Computed values

| formula | space group | system | method | remark | result |
|---|---|---|---|---|---|
| ordered SrPt2Sn0.5Ge0.5Si | P2_1/m | 2 + 2 superlattice | r²SCAN | doubtful: the cells may differ in a second way, such as a distortion that only some of them made, so their differences needn't come from the stated change | density of states N(E) averaged over approximately EF ± 0.4 eV 0.398 states/eV per atom |
| ordered Cs0.5Na0.5ZnAs | P4mm | - | r²SCAN | - | volume per atom 26.3 Å³/atom |
| AgAuGa2S4 | P2221 | 2 + 2 superlattice | mTASK | - | effective mass of electrons 0.18 m_0 |
| CoIrNiPtCu6 | Pm | 1 + 1 superlattice | PBEsol | - | calculated density 12.38 g/cm^3; average nearest-neighbor distance ⟨dNN⟩ 2.523 angstrom; a-axis lattice constant 4.372 angstrom; lattice constant b 2.599 angstrom; unit-cell parameter c 10.54 angstrom; β (conventional cell) 96.72 deg |